Crystal  Symmetry  Case  Method  Result
C3 Ta2 Zr1  Immm, orthorhombic  -  r2SCAN  mean atomic volume 12 Å3/atom
Ni2 Si1 Zn3  Fd-3m, cubic  -  r2SCAN  shear modulus of elasticity 72 GPa; elastic modulus (E) 186 GPa
C1 Mo1 V1  P3m1, trigonal  (01-13) facet  PBEsol  specific surface energy 3.1 J m⁻²
Ca1 Sn1 Sr1  Pnma, orthorhombic  start: r²SCAN  G0W0 from r²SCAN  smallest direct quasiparticle gap from G0W0 on top of r2SCAN 0.84 eV; minimum direct gap minus fundamental gap from G0W0 on top of r2SCAN 0.00 eV